Calculations on a neutral vanadium-on-W antisite defect (site 2 of 2) in ordered WVS₃.₅Se₀.₅ (space group P3m1) (36-atom cell) with PBEsol yield a density of states within about 0.4 eV of the Fermi level of 0.360 states/eV per atom, a spin polarisation near the Fermi level of -9.19 %, a net spin moment of the cell of 4.537 μB and a largest spin moment on one atom of 0.895 μB.
Calculations on Mn substituting for Co in VCo2Pt (space group P4/mmm) (1 in 16) with r2SCAN (remark: doubtful) yield a density of states within about 0.4 eV of the Fermi level of 0.682 states/eV per atom, a spin polarisation near the Fermi level of -79.24 %, a net spin moment of the cell of 9.123 μB and a largest spin moment on one atom of 3.277 μB.
Calculations on Ti4Ta3CrN6 (space group C2/m) with r2SCAN yield a density of states within about 0.4 eV of the Fermi level of 0.482 states/eV per atom and an energy of mixing from Ti2Cr2N3 and Ti2Ta2N3 in the I4/mmm structure of 9.711 meV/atom.
Calculations on WVS2Se2 (space group Pm) with rVV10 yield a density of states within about 0.4 eV of the Fermi level of 0.277 states/eV per atom, a spin polarisation near the Fermi level of -34.69 % and a largest spin moment on one atom of 0.806 μB.
Calculations on Ca2LaAlN (space group P4/mmm) with HSE12 yield a density of states within about 0.4 eV of the Fermi level of 0.553 states/eV per atom.
Calculations on Ta substituting for Sc in MgScRhIn3 (space group Pmma) (1 in 4) with HISS yield a density of states within about 0.4 eV of the Fermi level of 0.245 states/eV per atom.
Calculations on a neutral Zn-on-W antisite defect (Zn_W) in WZn₆ (space group Fm3̄m) (28-atom cell) with PBEsol (remark: doubtful) yield a density of states within about 0.4 eV of the Fermi level of 0.378 states/eV per atom.
Calculations on a substitutional K impurity at the Cs site (K_Cs) in Cs₂WClBr₅ (space group I4mm) (1 in 8) with optB88-vdW yield a density of states within about 0.4 eV of the Fermi level of 0.842 states/eV per atom.